Calculated properties

formula; case; theory; remark; energy of the dissociated state (two OH groups) relative to the molecular state [eV]
interstitial H2O (molecular or as 2 OH) in low-density amorphous InGaZnO₄ (ρ = 4.75 g/cm³); at a site beside a void where it rests at charge 0 as two hydroxyls, with O bonded to Zn at 2.08 Å, Zn at 2.13 Å, Zn at 2.16 Å, and O bonded to Zn at 1.99 Å, In at 2.12 Å; HSE06 (relaxed in HSE06); "a learned potential made the glass; not checked against measurements, and a related check on crystals missed; one site in one model"; -1.06